First-principles data

- Rh5Te8 (space group P-3m1): r²SCAN shear modulus μ 31.2 GPa, Young's modulus 81.3 GPa, Poisson ratio (ν) 0.30, density ρ 8.31 g/cc, bulk modulus (K) 67.4 GPa, Ranganathan–Ostoja-Starzewski anisotropy index 0.30
- B6H10 (space group Cmc21): r2SCAN+rVV10 shear modulus μ 4.0 GPa, Young's modulus 10.4 GPa, Poisson ratio (ν) 0.28, density ρ 0.89 g/cc, bulk modulus (K) 8.0 GPa, Ranganathan–Ostoja-Starzewski anisotropy index 0.54; vs measured: B6H10 (orthorhombic): density 0.86 g/cm³ (solid, below its melting point)
- GdEr4Al15 (space group R-3m): r²SCAN shear modulus μ 65.1 GPa, Young's modulus 154 GPa, Poisson ratio (ν) 0.19, density ρ 5.42 g/cc, bulk modulus (K) 81.2 GPa, Ranganathan–Ostoja-Starzewski anisotropy index 0.14
- Ba3Nb4O12 (space group Im-3m): r²SCAN shear modulus μ 114 GPa, Young's modulus 286 GPa, Poisson ratio (ν) 0.25, density ρ 6.09 g/cc, bulk modulus (K) 192 GPa, Ranganathan–Ostoja-Starzewski anisotropy index 0.14
- YCuGa2Al (space group I-4m2): r²SCAN shear modulus μ 64.1 GPa, Young's modulus 157 GPa, Poisson ratio (ν) 0.23, density ρ 6.03 g/cc, bulk modulus (K) 96.1 GPa, Ranganathan–Ostoja-Starzewski anisotropy index 0.04
- Li4NCl (space group R-3m): r²SCAN shear modulus μ 33.0 GPa, Young's modulus 78.8 GPa, Poisson ratio (ν) 0.19, density ρ 1.71 g/cc, bulk modulus (K) 42.3 GPa, Ranganathan–Ostoja-Starzewski anisotropy index 0.14
- BaAuSF (space group Cmme): r²SCAN shear modulus μ 19.9 GPa, Young's modulus 52.9 GPa, Poisson ratio (ν) 0.33, density ρ 7.18 g/cc, bulk modulus (K) 52.4 GPa, Ranganathan–Ostoja-Starzewski anisotropy index 1.2
- NaBaBO3 (space group C2/m): r²SCAN shear modulus μ 29.7 GPa, Young's modulus 78.5 GPa, Poisson ratio (ν) 0.32, density ρ 4.50 g/cc, bulk modulus (K) 70.0 GPa, Ranganathan–Ostoja-Starzewski anisotropy index 4.7